r2SCAN+rVV10 run on AgAlP2S6 (space group #163) finished: energy barrier for interlayer sliding = 1.39 meV/Å^2